{"compound": "β-MoNi4", "system": "(001) slab, 7.0 Å film", "method": "GGA-PBEsol", "surface energy per unit area [J m⁻²]": 2.95}
{"compound": "GeSiN2O", "space_group": "Cc", "system": "(010) surface, 8.5 Å film", "method": "GGA-PBEsol", "remark": "doubtful: it includes the strain energy of another functional's geometry", "surface energy per unit area [J m⁻²]": 1.89}
{"compound": "CuGaSeTe", "space_group": "Cc", "system": "(010) slab, 8.2 Å film", "method": "GGA-PBE", "remark": "doubtful: it includes the strain energy of another functional's geometry", "surface energy per unit area [J m⁻²]": 0.27}
{"compound": "hcp Hf", "space_group": "P63/mmc", "system": "(10-10) surface, 16.4 Å film", "method": "rev-vdW-DF2", "remark": "doubtful: it includes the strain energy of another functional's geometry", "surface energy per unit area [J m⁻²]": 2.11}
{"compound": "Ga2NAs", "space_group": "R3m", "system": "(11-20) surface, 7.2 Å film", "method": "GGA-PBEsol", "surface energy per unit area [J m⁻²]": 0.22}
{"compound": "OZn", "system": "(10-10) slab, 5.6 Å film", "method": "PBE+D3+U", "remark": "doubtful: it includes the strain energy of another functional's geometry", "surface energy per unit area [J m⁻²]": 1.14}
{"compound": "AlGeNa", "space_group": "P4/nmm", "system": "(100) slab, 10.4 Å film", "method": "GGA-PBEsol", "surface energy per unit area [J m⁻²]": 0.64}
{"compound": "TeZn", "system": "(110) slab, 19.3 Å film", "method": "PBE+D3(BJ)", "remark": "doubtful: it includes the strain energy of another functional's geometry", "surface energy per unit area [J m⁻²]": 0.47, "experimental value": "surface energy 0.56 J/m² ((110) face, fracture energy, fracture experiments)"}
{"compound": "zinc-blende CTa", "system": "(110) slab, 17.0 Å film", "method": "GGA-PBEsol", "surface energy per unit area [J m⁻²]": 2.45, "experimental value": "CTa (phase not stated): mean surface energy 1.29 J/m² (1373 K)"}
{"compound": "Pt2Si2TiZr", "space_group": "Pmn2_1", "system": "(100) slab, 3.8 Å film", "method": "GGA-PBEsol", "surface energy per unit area [J m⁻²]": 2.34}
{"compound": "K2MoCl6", "space_group": "Fm-3m", "system": "(111) surface, 22.5 Å film", "method": "GGA-PBEsol", "surface energy per unit area [J m⁻²]": 0.07}
{"compound": "MgGeO3", "space_group": "C2/m", "system": "(001) surface, 22.9 Å film", "method": "PET-OMAD-S (machine-learned potential)", "surface energy per unit area [J m⁻²]": 1.39}
{"compound": "Hg2SSe2Zn", "space_group": "Cm", "system": "(010) slab, 8.5 Å film", "method": "Stillinger-Weber (force field)", "surface energy per unit area [J m⁻²]": 0.69}
{"compound": "Zr2VN3", "space_group": "P-3m1", "system": "(10-10) surface, 8.1 Å film", "method": "PET-OMat-S (machine-learned potential)", "surface energy per unit area [J m⁻²]": 2.15}
{"compound": "Hf2KLaO6", "space_group": "I-42m", "system": "(100) slab, 11.4 Å film", "method": "r²SCAN", "surface energy per unit area [J m⁻²]": 1.26}
{"compound": "Ge2Sb2Te5", "space_group": "Cm", "system": "(010) slab, 6.0 Å film", "method": "GGA-PBEsol", "surface energy per unit area [J m⁻²]": 0.16}
{"compound": "LiH", "space_group": "Fm-3m", "system": "(110) surface, 5.6 Å film", "method": "DFT-LDA", "remark": "doubtful: it includes the strain energy of another functional's geometry", "surface energy per unit area [J m⁻²]": 0.85}
{"compound": "beta-TaNO", "space_group": "P21/c", "system": "(010) surface, 7.5 Å film", "method": "MACE-MPA-0 (machine-learned potential)", "surface energy per unit area [J m⁻²]": 2.56}
{"compound": "HfO2", "space_group": "P4_2/nmc", "system": "(100) slab, 7.2 Å film", "method": "GGA-PBEsol", "remark": "doubtful: it includes the strain energy of another functional's geometry", "surface energy per unit area [J m⁻²]": 1.15}
{"compound": "Th2CeO6", "space_group": "Immm", "system": "(001) surface, 17.5 Å film", "method": "SevenNet-l3i5 (machine-learned potential)", "surface energy per unit area [J m⁻²]": 1.16}
{"compound": "orthorhombic Ag3Sn", "system": "(100) slab, 7.3 Å film", "method": "RPBE", "remark": "doubtful: it includes the strain energy of another functional's geometry", "surface energy per unit area [J m⁻²]": 0.44}
{"compound": "GeLaPt2Si", "space_group": "P4/nmm", "system": "(100) slab, 6.5 Å film", "method": "GGA-PBE", "surface energy per unit area [J m⁻²]": 1.17}
{"compound": "A-type Lu2O3", "space_group": "P-3m1", "system": "(0001) surface, 11.5 Å film", "method": "r²SCAN", "remark": "doubtful: it includes the strain energy of another functional's geometry", "surface energy per unit area [J m⁻²]": 1.00}
{"compound": "MoN2Ti", "space_group": "P-6m2", "system": "(11-20) slab, 5.7 Å film", "method": "GGA-PBEsol", "surface energy per unit area [J m⁻²]": 2.96}